DFT results

We ran PBEsol on HSE06 geometries on a Ga dangling bond (backed by two As and one O) with added F (charge 0; 0.1 Å into the In0.5Ga0.5As from the interface; nearest its centre are F at 0.9 Å, Ga at 0.9 Å and O at 2.4 Å) in a stack of Al2O3 on cation-terminated In0.5Ga0.5As(001) (remark: atoms' shifts narrowly missed their lab check; one small model of the interface; the alloy is an ordered stand-in) and found that its defect-induced Al 2p BE shift in the initial-state approximation (one atom, 4.1 Å from the defect center) is -0.08 eV, its defect-induced In 3d BE shift in the initial-state approximation (one atom, 4.3 Å from the defect center) is 0.05 eV, its defect-induced O 1s BE shift in the initial-state approximation (one atom, 4.5 Å from the defect center) is -0.05 eV, its defect-induced Ga 2p BE shift in the initial-state approximation (one atom, 4.7 Å from the defect center) is 0.03 eV, its defect-induced Al 2p BE shift in the initial-state approximation (one atom, 4.7 Å from the defect center) is -0.03 eV and its defect-induced O 1s BE shift in the initial-state approximation (one atom, 4.9 Å from the defect center) is 0.00 eV.
When S on O's site (charge 0; 1.0 Å into the amorphous Al2O3 from the interface; nearest its centre are S at 0.0 Å, Al at 2.2 Å and Al at 2.3 Å) in a stack of a-Al2O3-coated MoS2 monolayer is calculated with PBEsol on HSE06+D3(BJ) geometries (remark: atoms' shifts narrowly missed their lab check; one small model of the interface), the defect-induced Al 2p BE shift in the initial-state approximation (one atom, 3.5 Å from the defect center) is 0.02 eV.
We ran PBEsol on HSE06 geometries on an O vacancy with added 2 H (charge 0; 2.2 Å into the amorphous Al2O3 from the interface; nearest its centre are H at 1.2 Å, Al at 1.7 Å and O at 1.8 Å) in a stack of a-Al2O3/a-SiO2 stack (remark: atoms' shifts narrowly missed their lab check; one small model of the interface) and found that its defect-induced Al 2p BE shift in the initial-state approximation (one atom, 1.7 Å from the defect center) is -0.19 eV, its defect-induced O 1s BE shift in the initial-state approximation (one atom, 1.8 Å from the defect center) is 0.25 eV, its defect-induced Al 2p BE shift in the initial-state approximation (one atom, 2.1 Å from the defect center) is 0.21 eV, its defect-induced O 1s BE shift in the initial-state approximation (one atom, 2.1 Å from the defect center) is 0.34 eV, its defect-induced O 1s BE shift in the initial-state approximation (one atom, 2.5 Å from the defect center) is 0.23 eV and its defect-induced Al 2p BE shift in the initial-state approximation (one atom, 2.6 Å from the defect center) is 0.31 eV.